With r2SCAN+U, we obtain for copper zinc tantalum oxide (Cu4ZnTa3O12) in R3 a formation energy per atom of -2.08 eV atom⁻¹.
Calculations on GaAlBi2 in P-4m2 with DFT (r2SCAN) yield a formation energy per atom of -0.01 eV atom⁻¹.